Within r2SCAN+rVV10, monoclinic K₂TlPaSe₄ (P2/m) is found to have a band-gap shift per unit pressure of -86.4 meV/GPa, a calculated change in band gap per unit volumetric strain of 2.58 eV, a calculated change in the smallest direct energy gap per unit volumetric strain of 2.25 eV and an inverse volume compressibility of 29.9 GPa.
Within r2SCAN+rVV10, monoclinic Ca₂SiSe₄ (P2₁/m) is found to have a band-gap shift per unit pressure of -83.8 meV/GPa, a calculated change in band gap per unit volumetric strain of 3.35 eV, a calculated change in the smallest direct energy gap per unit volumetric strain of -0.02 eV and an inverse volume compressibility of 39.9 GPa.
Mg3ZnS4 (P-43m) was studied in r2SCAN meta-GGA, where its band-gap shift per unit pressure equals 69.1 meV/GPa, its calculated change in band gap per unit volumetric strain equals -4.43 eV, its calculated change in the smallest direct energy gap per unit volumetric strain equals -4.43 eV and its inverse volume compressibility equals 64.0 GPa.
Within r2SCAN meta-GGA, monoclinic CuAs₂ (P2₁/c) is found to have a band-gap shift per unit pressure of 13.0 meV/GPa, a calculated change in band gap per unit volumetric strain of -0.98 eV, a calculated change in the smallest direct energy gap per unit volumetric strain of 0.15 eV and an inverse volume compressibility of 75.8 GPa.